DFT results

tetragonal Ti2CS2 (space group I4/mmm) was studied in rVV10, where its atomic volume equals 17.9 A^3/atom.
orthorhombic IrPdSi2 (space group Pmn21) was studied in DFT (PBE), where its atomic volume equals 14.7 A^3/atom.
In2GaAlSb4 (space group P3m1) was studied in MACE-MPA-0 (machine-learned potential), where its incompressibility equals 44 GPa.
Co2GeSi (space group P21) was studied in DFT (PBE), where its atomic volume equals 11.6 A^3/atom.